- trigonal MoOF [P3m1]: HSE06 theoretical minimum vertical gap between the valence and conduction bands 3.06 eV
- triclinic Cs2AgFe3F12 [P-1]: HSE06 theoretical minimum vertical gap between the valence and conduction bands 3.01 eV
- Zr2CoRhBi2 [Pm]: HSE06 theoretical minimum vertical gap between the valence and conduction bands 1.15 eV, theoretical fundamental gap including spin–orbit effects 0.96 eV, theoretical minimum vertical band gap in the presence of SOC 1.07 eV
- rhombohedral CmCoH6 [R-3m]: r2SCAN theoretical minimum vertical gap between the valence and conduction bands 2.06 eV
- NbBr3Cl [C2/m]: HSE06 theoretical minimum vertical gap between the valence and conduction bands 1.82 eV, theoretical fundamental gap including spin–orbit effects 1.77 eV
- rhombohedral tricalcium silicate: HSE06 theoretical minimum vertical gap between the valence and conduction bands 5.29 eV, theoretical fundamental gap including spin–orbit effects 5.29 eV
- monoclinic Sr3NiInO6 [P2_1/c]: HSE06 theoretical minimum vertical gap between the valence and conduction bands 2.40 eV
- monoclinic Cs3PaPu2Te6 [C2/m]: HSE06 theoretical minimum vertical gap between the valence and conduction bands 0.44 eV
- Ba6Sb2PI3 [C2/m]: r2SCAN+rVV10 theoretical minimum vertical gap between the valence and conduction bands 1.26 eV, theoretical fundamental gap including spin–orbit effects 1.14 eV
- monoclinic BaCu2H4 [Cc]: HSE06 theoretical minimum vertical gap between the valence and conduction bands 2.77 eV, theoretical fundamental gap including spin–orbit effects 2.18 eV
- Ba2LaIrO6 [Fm-3m]: HSE06 theoretical minimum vertical gap between the valence and conduction bands 1.31 eV
- RbCo(SeO4)2 [P-1]: HSE06 theoretical minimum vertical gap between the valence and conduction bands 2.91 eV
- C6H21BN3P [Cc]: HSE06 theoretical minimum vertical gap between the valence and conduction bands 6.22 eV, theoretical fundamental gap including spin–orbit effects 6.17 eV
- monoclinic Pb6LaO7Cl [C2/m]: HSE06 theoretical minimum vertical gap between the valence and conduction bands 3.12 eV, theoretical fundamental gap including spin–orbit effects 2.88 eV, theoretical minimum vertical band gap in the presence of SOC 3.05 eV
- monoclinic RbNb2PSe10 [Pc]: HSE06 theoretical minimum vertical gap between the valence and conduction bands 1.80 eV, theoretical fundamental gap including spin–orbit effects 1.77 eV
- Ag2AuPS4 [Fmm2]: HSE06 theoretical minimum vertical gap between the valence and conduction bands 2.44 eV, theoretical fundamental gap including spin–orbit effects 2.11 eV, theoretical minimum vertical band gap in the presence of SOC 2.44 eV